DFT results

BaSrRu2Ge2 (001) surface in P4mm, Sr termination above Ge and, on the other side, Ba termination above Ge by DFT (r2SCAN) => surface energy averaged over both terminations 0.19 J/m2, mean direction-averaged surface stress (tensile positive) 0.5 N/m
CuAu-I GaAlAs2, Co(Ga) by r2SCAN with HSE06 band edges => unpaired-electron count n_unp at a net charge of 0 2, unpaired-electron count n_unp at a net charge of -1 3
CaMg3SiN4 (110) surface in I41/a, Ca termination above Ca and N by DFT (r2SCAN) => surface energy γ 1.63 J/m2
AlTaO4 in Pbcn, Al and Ta on each other's sites, charge: 0 by DFT (r2SCAN) => antisite pair formation energy (nearby sites) 2.09 eV
beta-Si3N4, Mg(Si)–Mg(Si) by hybrid DFT (HSE06) (remark: the host may rearrange around Mg_Si–Mg_Si(-1)) => complex binding energy for Mg(Si) (q = -1) + Mg(Si) (q = 0) → (Mg(Si)–Mg(Si)) (q = -1) (positive if bound) 1.23 eV
Y2O2(O2) in C2/m, (11-1) slab, O termination above O and Y, from the bulk band edges by hybrid DFT (HSE06) => EA 0.92 eV
PdSeO4 in C2/c, small electron polaron by DFT (r2SCAN) => self-trapping energy E_ST 0.44 eV, energy level below the conduction band minimum 1.11 eV, distortion energy E_dist 0.67 eV, hopping energy barrier E_hop 0.21 eV
BaMg2Ti2O7 (110) surface in Imm2, half a plane of Ba termination above O, from the bulk band edges by DFT (r2SCAN) => ionisation energy 4.51 eV
Y3CuGeSe7 in P63, Cu(Y) by r2SCAN with HSE06 band edges (remark: further charges may be stable) => ZPL (e⁻ capture at q = -1) 0.96 eV, Franck-Condon shift d_FC for capture of an electron by a center of charge -1 0.23 eV, peak emission energy E_em for electron capture at charge -1 (if radiative) 0.73 eV, PL FWHM (300 K, electron capture, initial charge -1) 0.26 eV
InN0.933P0.067 in P63mc, random alloy by DFT (r2SCAN) => mixing enthalpy 35.0 meV per atom, regular-solution coefficient of the mixing energy 1.124 eV per shared site, density ρ 6.69 g cm⁻³, excess volume relative to Vegard's law -0.2 %
Bi4MgO8 (001) surface in P-1, half a plane of Bi termination above Bi and O, from the bulk band edges by hybrid DFT (HSE06) => EA 3.29 eV
zinc-blende MgS, P(S) by hybrid DFT (HSE06) => E(3+/+) - E_VBM 0.88 eV, E_CBM - E(3+/+) 3.65 eV, E(+/0) - E_VBM 1.34 eV, E_CBM - E(+/0) 3.18 eV, E(0/-) - E_VBM 2.10 eV, E_CBM - E(0/-) 2.42 eV
AgNO3 in R3c, Na(Ag), in equilibrium with the phases into which the crystal would decompose by r2SCAN with HSE06 band edges => formation energy E_f of the defect with charge 0 for a Fermi level at the top of the valence band -0.01 eV
ScNiRu (001) surface in Imma, half a plane of Ni termination above Sc by DFT (r2SCAN) => isotropic part of the surface stress tensor (positive for tension) 2.3 N/m
Ti5O9 in P-1 by DFT (r2SCAN) => formation energy from the elements -3.28 eV atom⁻¹ [experimental value: formation enthalpy -4319.5 kJ/mol (298 K)]
Mg2CdZnO4 in I-42m, N(O), in the growth that favours it most by r2SCAN with HSE06 band edges => formation energy E_f of the defect with charge +1 for a Fermi level at the top of the valence band 2.78 eV, formation energy E_f of the defect with charge 0 for a Fermi level at the top of the valence band 3.69 eV, formation energy E_f of the defect with charge -1 for a Fermi level at the top of the valence band 5.89 eV